PtIn (P63/mmc), (10-10) surface / the study of adsorption in HSE06 (starting from r2SCAN's structures) / energy of hydrogen adsorption with the Heyd–Scuseria–Ernzerhof (HSE06) functional: -0.42 eV / energy of sulfur adsorption with the Heyd–Scuseria–Ernzerhof (HSE06) functional: 0.15 eV / ΔΔE_ads(H − S) from HSE06 hybrid DFT: -0.57 eV
Sr7Bi2O12 (R32), (01-12) surface, slab: large / the study of adsorption in HSE06 (starting from r2SCAN's structures) / energy of hydrogen adsorption with the Heyd–Scuseria–Ernzerhof (HSE06) functional: -1.81 eV
TmPt9Bi2 (0001) surface (#164) / the study of adsorption in HSE06 (starting from r2SCAN's structures) / energy of hydrogen adsorption with the Heyd–Scuseria–Ernzerhof (HSE06) functional: -0.66 eV / energy of sulfur adsorption with the Heyd–Scuseria–Ernzerhof (HSE06) functional: -1.30 eV / ΔΔE_ads(H − S) from HSE06 hybrid DFT: 0.64 eV
hafnium titanate (001) surface (#15) / the study of adsorption in HSE06 (starting from r2SCAN's structures) / energy of hydrogen adsorption with the Heyd–Scuseria–Ernzerhof (HSE06) functional: 0.18 eV
Pd5Pt3SiAs15 (01-12) surface (#146), slab: large / the study of adsorption in HSE06 (starting from r2SCAN's structures) (remark: on one of two sides that nearly tie) / energy of hydrogen adsorption with the Heyd–Scuseria–Ernzerhof (HSE06) functional: -0.31 eV / energy of sulfur adsorption with the Heyd–Scuseria–Ernzerhof (HSE06) functional: 0.15 eV / ΔΔE_ads(H − S) from HSE06 hybrid DFT: -0.46 eV
NaAgGa2O4 (010) surface (#7), slab: large / the study of adsorption in HSE06 (starting from r2SCAN's structures) (remark: at this coverage) / energy of hydrogen adsorption with the Heyd–Scuseria–Ernzerhof (HSE06) functional: -0.25 eV
Zr2GeSi3 (102) surface (#38) / the study of adsorption in HSE06 (starting from r2SCAN's structures) / energy of hydrogen adsorption with the Heyd–Scuseria–Ernzerhof (HSE06) functional: -0.61 eV
CaNdAlO4 (Cmmm), (010) surface, slab: large / the study of adsorption in HSE06 (starting from r2SCAN's structures) (remark: at this coverage) / energy of hydrogen adsorption with the Heyd–Scuseria–Ernzerhof (HSE06) functional: 1.07 eV
Cs3VSe4 (001) surface (#62), slab: large / the study of adsorption in HSE06 (starting from r2SCAN+rVV10's structures) / energy of hydrogen adsorption with the Heyd–Scuseria–Ernzerhof (HSE06) functional: 0.01 eV
Rb3VOSe3 (001) surface (#62), slab: large / the study of adsorption in HSE06 (starting from r2SCAN+rVV10's structures) / energy of hydrogen adsorption with the Heyd–Scuseria–Ernzerhof (HSE06) functional: -0.10 eV
Zr3In (100) surface (#223) / the study of adsorption in HSE06 (starting from r2SCAN's structures) / energy of hydrogen adsorption with the Heyd–Scuseria–Ernzerhof (HSE06) functional: -1.10 eV
PdCu47Ge6 (P1), (001) surface / the study of adsorption in HSE06 (starting from r2SCAN's structures) (remark: on one of two sides that nearly tie) / energy of hydrogen adsorption with the Heyd–Scuseria–Ernzerhof (HSE06) functional: 0.35 eV / ΔE_ads(H) − ΔE_ads(CO) (HSE06): 0.87 eV